First-principles data

With r2SCAN meta-GGA, we obtain for LiGdP₄O₁₂ (C2/c) a mean Bader charge (Li) of 0.91 e, a mean Bader charge (Gd) of 2.36 e, a mean Bader charge (P) of 3.89 e and a mean Bader charge (O) of -1.57 e.